{"formula": "tetragonal BiSnAg2Au2", "sg": "I4mm, No. 107", "case": "neutral V_Bi, 30-atom cell, from the pure elements", "xc": "MACE-MPA-0 (machine-learned potential)", "defect formation energy [eV]": 0.99}
{"formula": "orthorhombic Al2InNiIr2Ti3", "sg": "Amm2, No. 38", "case": "neutral V_Ti (site 2 of 2), 27-atom cell, from the pure elements", "xc": "SevenNet-l3i5 (machine-learned potential)", "defect formation energy [eV]": 2.50}
{"formula": "SnSTe", "sg": "R3m", "case": "neutral S vacancy (site 1 of 2), 24-atom cell, from the pure elements", "xc": "LDA", "remark": "doubtful: it includes the strain energy of another functional's geometry", "defect formation energy [eV]": 1.51}
{"formula": "orthorhombic ordered CdS0.25Se0.5Te0.25", "sg": "Amm2, No. 38", "case": "neutral Te_i, 32-atom cell, from the pure elements", "xc": "LDA", "remark": "doubtful: it includes the strain energy of another functional's geometry", "defect formation energy [eV]": 1.20}
{"formula": "rhombohedral Y3La5Sb8", "sg": "R-3m, No. 166", "case": "neutral V_La (site 3 of 3), 32-atom cell, from the pure elements", "xc": "r2SCAN", "defect formation energy [eV]": 6.09}
{"formula": "monoclinic Ge5Si2C", "sg": "Cm, No. 8", "case": "neutral Li_i, 32-atom cell, from the pure elements", "xc": "HSE06", "remark": "doubtful: it includes the strain energy of another functional's geometry", "defect formation energy [eV]": 0.22}
{"formula": "cubic Fe15Mn", "sg": "Pm-3m, No. 221", "case": "neutral V_Fe (site 1 of 4), 32-atom cell, Fe-rich", "xc": "SevenNet-0 (machine-learned potential)", "defect formation energy [eV]": 1.40}
{"formula": "UPb2TeO8", "sg": "P21/c", "case": "neutral O vacancy (site 2 of 4), 24-atom cell, from the pure elements", "xc": "PBEsol", "defect formation energy [eV]": 2.88}